When Hg substituting for Mg in MgO in Fm-3m, no. 225 (charge +1, spin 1/2, about D4h symmetry, nucleus: Mg with 6 O at 2.06 to 2.14 Å, 3.03 Å from the atom with the most spin, mean of 4 alike) is calculated with DD-PBE0 on HSE06 geometries (remark: the isotropic part lacks core polarization), the ²⁵Mg isotropic hyperfine coupling constant is 1.06 MHz and the anisotropic ²⁵Mg hyperfine coupling constant b (A∥ = a + 2b) is 0.07 MHz.